First-principles data

We ran rev-vdW-DF2 on the reaction Ti(CH3CH(CH3)O)3N* + H* → Ti(CH3CH(CH3)O)2N* + CH3CH(CH3)OH* on N/Ti-terminated TiN(100) (remark: this method missed its lab check; the saddle is only one stage's, and another may be higher; DFT didn't follow the whole path) and found that its activation barrier with respect to the separately adsorbed reactants is 1.20 eV. When the gas-phase reaction ReEt(CO)5 → Re(CO)5 + Et is calculated with PBE0-D3(BJ), the interatomic distance from rhenium to the carbon atom of the leaving ligand in the reactant is 2.292 Å, the Σ(Wiberg-Mayer bond orders) to the leaving ligand is 0.50, the relaxed force constant of the dissociating bond is 146 N/m, the atoms-in-molecules (AIM) charge on the leaving ligand in the reactant is -0.31 e and the electronic bond dissociation energy without fragment relaxation is 259 kJ mol⁻¹. When a Ga atom (bonded to 4 O; 2.46 Å from the defect) at interstitial H (charge +1; as a hydroxyl; nearest metals Zn at 2.3 Å, Ga at 2.5 Å, Zn at 2.6 Å, Ga at 2.7 Å and Zn at 3.4 Å) in amorphous InGaZnO4 is calculated with DFT-r2SCAN (remark: such values missed their lab check; a learned potential made the glass), the C_Q(⁷¹Ga) is 11.4 MHz and the asymmetry parameter η of the electric field gradient tensor is 0.51. We ran DD-RSH-CAM on Ge on Be's site in wurtzite BeO (P63mc) (remark: the host's gap may be too wide) and found that its (+2/0) transition level above the valence band is 6.72 eV, its (+2/0) transition level below the conduction band is 4.95 eV, its (0/-1) acceptor level above the valence band is 8.73 eV, its (0/-1) acceptor level below the conduction band is 2.94 eV, its (-1/-2) double acceptor level above the valence band is 9.10 eV and its (-1/-2) double acceptor level below the conduction band is 2.58 eV. We ran PBEsol on r²SCAN geometries on the γ-line for a rigid shift of 1/2[1-10] on the (111) plane of cubic cadmium(II) telluride (CdTe) (#216) (in the shuffle set, under 2% tensile biaxial strain in the plane) (remark: not checked against measurements) and found that its γus (normal relaxation only) is 492 mJ/m². We ran rev-vdW-DF2//r²SCAN+rVV10 on C2H4/Si(100)-(2×1) with NH2 and H on opposite ends of each dimer and every NH2 on the same side of the row (coverage 0.85 per nm², intact) (remark: not checked against measurements; at best metastable, as a reacted form is lower in r2SCAN+rVV10) and found that its binding energy to the surface (negative if bound) is -0.18 eV. We ran DFT-r2SCAN on a free-standing 0.62 nm thick (010) film of TiSi2 (Fddd) (with a the shortest axis and c the longest, 9 atomic layers, both faces Si-terminated and cut 0.72 Å above the next Ti layer, 300 K, current along [100], by projection on atomic spheres) and found that its relative contribution of atomic layer 7 from the top (silicon) to the ballistic conductance is 3.4 %, its relative contribution of atomic layer 8 from the top (titanium) to the ballistic conductance is 29.7 % and its relative contribution of atomic layer 9 from the top (silicon) to the ballistic conductance is 4.0 %. When Bi on Hf's site in HfO2 (P42/nmc) is calculated with DFT-HSE06, the dNN(Bi–O) at q = +1 is 2.04 Å, the Δr(Bi) from the lattice site, q = +1 is 0.00 Å, the dNN(Bi–O) at q = -1 is 2.30 Å and the Δr(Bi) from the lattice site, q = -1 is 0.00 Å. We ran DFT-HSE06 on Ge-doped monoclinic Hf0.5Zr0.5O2 (P21/c) with 9.38% of cation sites substituted (stress-free, one quasi-random Zr15Hf14Ge3O64 cell) (remark: not checked against measurements) and found that its shortest pseudocubic lattice parameter is 5.105 Å, its intermediate pseudocubic lattice parameter is 5.115 Å and its length of the longest pseudocubic cell edge is 5.356 Å. We ran LAK on In5Bi3 (I4/mcm) (r2SCAN structure) (remark: without dispersion, so weakly bound layers or chains may lie too far apart) and found that its ρλ along the a axis at constant λ is 18.4 ×10⁻¹⁶ Ω m², its ρ₀λ product along c (constant mean free path approximation) is 24.2 ×10⁻¹⁶ Ω m² and its ratio λ/⟨σ⟩ of mean free path to direction-averaged conductivity (constant λ) is 20.0 ×10⁻¹⁶ Ω m². We ran PBEsol on HSE06 geometries on an O vacancy (charge 0; 0.2 Å into the amorphous SiO2 from the interface; nearest its centre are Si at 1.3 Å, Si at 1.4 Å and O at 2.2 Å) in a stack of SiO2/Si(110) stack (remark: atoms' shifts narrowly missed their lab check; one small model of the interface) and found that its defect-induced initial-state O 1s core-level shift for one atom 3.6 Å from the defect center is -0.01 eV, its defect-induced initial-state Si 2p core-level shift for one atom 3.8 Å from the defect center is 0.11 eV, its initial-state Si 2p core-level shift (CLS) in binding energy due to the defect for a single atom at 3.9 Å from its centre (lower in value of 2 inequivalent sites there) is -0.07 eV, its defect-induced Si 2p core-level binding energy shift (initial-state approximation, single atom at 3.9 Å from the defect centre, higher-valued of 2 groups there) is 0.00 eV and its defect-induced initial-state O 1s core-level shift for one atom 4.1 Å from the defect center is 0.07 eV. We ran B2GP-PLYP-D3(BJ)//ωB97X-D3(BJ) on gaseous GeMe2I2 (name: diiododimethylgermane) (remark: not checked against measurements; probably a little low, as the bonds to iodine come out too short) and found that its anion VDE is 2.42 eV. We ran r²SCAN on HSE06 geometries on the V_N–O_N complex in orthorhombic disilicon dinitride oxide (Si2N2O) (#36) (charge -1, spin 1/2, about C1 symmetry, nucleus: Si with 1 O at 1.65 Å, 2 N at 1.75 to 1.77 Å and 1 Si at 2.25 Å, 2.25 Å from the atom with the most spin) and found that its net spin within the atom's Voronoi cell is 0.071 electrons. When a Zn atom (neighbours O at 1.95, 1.95 and 2.00 Å; H at 1.58 Å; nearest metal Zn at 2.83 Å; 1.58 Å from the defect) at an O vacancy holding two H (charge 0; as two H on metals; the missing O was bonded to 1 In and 3 Zn; nearest metals Zn at 1.9 Å, Zn at 2.1 Å, Zn at 2.2 Å, In at 2.3 Å and Zn at 3.0 Å) in indium zinc oxide (amorphous, 1 In per 3 Zn) is calculated with HSE06 ΔSCF on r²SCAN geometries (remark: not checked against measurements; a learned potential made the glass), the Zn 2p core-level shift (CLS) from the mean Zn binding energy in the pristine film is 0.19 eV. We ran scalar-relativistic r²SCAN on the Mg + Sr system (two neutral atoms in free space) (lowest electronic state found, head-on collision, by centre-of-mass energy) (remark: not checked against measurements) and found that its closest-approach distance at 1 eV is 2.727 Å, its closest-approach distance at 3 eV is 2.235 Å, its closest-approach distance at 10 eV is 1.702 Å, its closest-approach distance at 30 eV is 1.348 Å, its closest-approach distance at 100 eV is 0.993 Å and its closest-approach distance at 300 eV is 0.717 Å. When the point defect O_i in alpha-aluminium oxide (charge -1, spin 1/2, about C2 symmetry, nucleus: O with 4 Al at 1.82 to 1.99 Å, 2.16 Å from the atom with the most spin, mean of 2 alike) is calculated with DD-PBE0 on HSE06 geometries (remark: this charge is never the stable one), the isotropic part of the ¹⁷O hyperfine tensor is -27.6 MHz, the ¹⁷O anisotropic hfi parameter (A∥ − a)/2 is -6.66 MHz, the ¹⁷O quadrupole coupling constant is 2.15 MHz and the net spin within the atom's Voronoi cell is 0.036 electrons. We ran transition-state theory on HSE06-D3(BJ)//r²SCAN+rVV10 on the reaction O-H* + Mo(NtBu)2(NMe2)2 → O-Mo(NtBu)2(NMe2)* + HNMe2 (Mo(NtBu)2(NMe2)2 = bis(tert-butylimido)bis(dimethylamido)molybdenum) on hydroxylated monoclinic ZrO2(-111) facet bearing 4.5 bridging OH groups per square nanometer (1.33 nm² cell, gas at 10 Pa) (remark: r2SCAN+rVV10 missed its lab check on sticking probabilities; a lower path may exist; includes a rearrangement of the surface) and found that its activation energy of the reaction from the adsorbed state, from the local Arrhenius slope at 250 °C is 0.75 eV and its log10 of the rate constant from the adsorbed state in s⁻¹ at 250 °C is 5.9. When the P21/c monoclinic phase of ZrO2 with Pb dopants at 3.12% of cation sites and charge-neutralizing O vacancies at 1.56% of sites (stress-free, one quasi-random Zr31PbO63 cell) is calculated with r²SCAN+rVV10 (remark: not checked against measurements), the Hill average of the bulk modulus, KH is 153 GPa and the isotropic aggregate shear modulus, (GV + GR)/2 is 90 GPa. When the Al + Os system (two neutral atoms in free space) (lowest electronic state found, classical scattering by the repulsive part of the potential, Al striking Os at rest, by laboratory energy) is calculated with scalar-relativistic r²SCAN (remark: not checked against measurements), the nuclear stopping cross-section εn at an incident energy of 114 eV is 95.2 eV Å², the nuclear stopping cross-section εn at an incident energy of 343 eV is 176 eV Å², the nuclear stopping cross-section εn at an incident energy of 1142 eV is 305 eV Å² and the nuclear stopping cross-section εn at an incident energy of 3426 eV is 464 eV Å². We ran r²SCAN+rVV10//rev-vdW-DF2 on the surface step TiI4* + H* ⟶ TiI3* + HI* on Al3Ti(110) terminated by Al (remark: the same calculation in rev-vdW-DF2 missed its lab check; may include the slab's own magnetism; probably too high; only an estimate, as no saddle converged) and found that its activation barrier with respect to the separately adsorbed reactants is 1.78 eV. When atomic site-swapping disorder in cubic nickel monoaluminide (NiAl) (#221) (long-range order parameter 0.91, where 1 is ordered and 0 random) is calculated with r²SCAN on PBEsol geometries, the estimated relative weight of Ni states in the Fermi-level PDOS is 92 % and the estimated relative weight of Al states in the Fermi-level PDOS is 8 %. When the reaction O-H* + Ru(cymene)(chd) → O-Ru(chd)(cymene·H)* (Ru(cymene)(chd) = (1,3-cyclohexadiene)(p-cymene)ruthenium) at a full inhibitor layer of bis(dimethylamino)dimethylsilane (bound by SiMe2(NMe2)2 + H* → SiC4H12N* + C2H7N; 2.1 per nm²) on a-SiO2 with an OH site density of 4.1 sites/nm² (1.45 nm² cell) is calculated with r²SCAN+rVV10 (remark: not checked against measurements; from a constrained structure, not a true saddle; one patch of a glass that a learned potential made; the slab has a lower form), the TS energy relative to separated reactants is 1.38 eV, the energy barrier with respect to the adsorbed state is 2.21 eV and the inhibitor-induced shift in transition-state energy (inhibited minus uninhibited surface, each at its best site) is 1.09 eV. When the point defect F_As in gallium monoarsenide (GaAs) (charge +1, spin 1/2, about Cs symmetry, nucleus: Ga with 4 As at 2.45 to 2.47 Å, 4.06 Å from the atom with the most spin) is calculated with DFT-HSE06 (remark: this charge is never the stable one; the isotropic part lacks core polarization), the ⁶⁹Ga isotropic hyperfine coupling is 103 MHz and the anisotropic part (A∥ − a_iso)/2 of the ⁶⁹Ga hyperfine interaction is 4.98 MHz. We ran rev-vdW-DF2 on the reaction Mo(CH2CHCH2)Cp(CO)2* + O* → Mo(CH2CHCH2)(CO)2* + cyclo[CH(O)CHCHCHCH]* on Mo(321) (remark: this method missed its lab check; the barrier may be far too high, as the path may not begin at the reactant's lowest pose; only an estimate, as no saddle converged) and found that its activation barrier with respect to the separately adsorbed reactants is 4.03 eV. When the removal of one surface atom as Ir(g) on I/Ir(111) with 1.3 I atoms nm⁻² adsorbed on the originally clean surface (0.76 nm² cell) is calculated with rev-vdW-DF2//r²SCAN+rVV10 (remark: not checked against measurements; an upper bound), the removal energy at the easiest site found, with any ligands taken from the surface is 9.10 eV. When gaseous Zr(NMe2)3(dmae) (dmae: 2-dimethylaminoethoxo) is calculated with PBE0-D3(BJ), the electric dipole moment is 3.61 D, the energy of the highest-lying occupied molecular orbital is -5.24 eV, the calculated H-L gap is 4.89 eV, the zero point energy is 1020.3 kJ mol⁻¹, the absolute entropy at 298 K (standard state) is 664 J/(mol K) and the harmonic frequency of the mode with the highest IR intensity is 2947 cm⁻¹. When Si dangling bond back-bonded to two N and one O near the Si2N2O/Si(001) interface (3.5 Å into the amorphous Si2N2O from interface 1) is calculated with TASK (remark: one site in one model; shallow levels aren't counted), the stable charge state throughout the Si band gap is 0.00 e. We ran r²SCAN+rVV10 on one triplet O2 molecule in amorphous Si28B6P4O75 (BPSG, 3 B : 2 P : 14 Si) (at one cell's lowest site, centred 3.11 Å from the nearest atom of the undisturbed glass, closest contact O to O 3.05 Å) (remark: not checked against measurements; the glass is a bond-switching model; the search can miss sites where the gas takes an electron or reacts) and found that its insertion energy (from the gas phase, negative when bound) is -0.29 eV and its zero-point correction to the dissolution energy is 0.02 eV. We ran transition-state theory on r²SCAN+rVV10 on the reaction MoCl5 → MoCl4* + Cl* at a full inhibitor layer of aniline (bound by aniline + OH* → C6H6N* + H2O; 2.7 per nm²) on amorphous MoO3 with 4.1 OH/nm² (model of the native oxide on Mo) (1.46 nm² cell, gas at 10 Pa) (remark: not checked against measurements; a structure isn't fully relaxed; from a constrained structure, not a true saddle; one patch of a glass that a learned potential made; with estimated vibrations) and found that its log10(A / s⁻¹) for the reaction from the adsorbed state at 400 °C is 13.2 and its log10 of the rate constant from the adsorbed state in s⁻¹ at 400 °C is 10.7. We ran DFT-r2SCAN on interstitial Pd in beta-Si3N4 (P63/m) and found that its QTAIM charge of the Pd atom with the defect in the +2 charge state is 0.71 e, its QTAIM charge of the Pd atom with the defect in the +1 charge state is 0.43 e, its QTAIM charge of the Pd atom with the defect in the 0 charge state is -0.02 e and its QTAIM charge of the Pd atom with the defect in the -2 charge state is -0.80 e. We ran r²SCAN+rVV10 on an unsupported ZnO(100) film (NaCl structure, Fm-3m, 6 cation layers) (bare) (remark: not checked against measurements) and found that its average surface M–O_5c bond length is 2.13 Å and its average net atomic charge (Bader) of surface oxygen with 5 cation neighbors is -1.29 e. When a surface Ru atom (bonded to 9 Ru, and to Cl of the adsorbate; 1.2 Å below the adsorbate-free surface's top heavy atom; one of 4 alike) beside reacted Si2Cl6 (split into Cl4Si2 (on O and Ru) and 2 × Cl (on Ru)) on O-precovered Ru(0001) (0.25 ML, hcp sites, 2×2) (coverage 0.99 per nm²) is calculated with r²SCAN on r²SCAN+rVV10 geometries (remark: other products may be lower), the ground-state Bader charge of Ru is 0.11 e, the net Bader charge of the core-ionized ruthenium atom, core-hole charge included is -0.18 e and the full span of initial-state Ru 3d5/2 XPS shifts within the set of like atoms (highest − lowest) is 0.27 eV.